perovskite potassium copper fluoride in I4/mcm by optB88-vdW => ΔEf -2.3 eV/atom